Calculated properties

(100) monoclinic copper(II) diselenite surface (C2/c), outermost layer Se, subsurface 2 O | r2SCAN+rVV10 | γ_surf 0.24 J/m^2
BaSiN2 (Cmce), (021) surface, ending in SiN2 over Ba | DFT-r2SCAN | γ_surf 1.06 J/m^2
C9H4MnN2O4 (P21/c), (10-3) surface, ending in O (out of C3ONH) over H (out of COH2), C (out of MnC2ON), CH (out of C2OH), CO (out of C2OH), MnCON (out of MnC2ON), COH (out of COH2), C3ONH, 2 C, C3NH (out of C3ONH) and COH2 | r2SCAN+rVV10 | γ_surf 0.35 J/m^2
Sr2Ir5B4 (Fmmm), (010) surface, ending in half a plane of Sr2Ir over 2 B | DFT-r2SCAN | γ_surf 1.55 J/m^2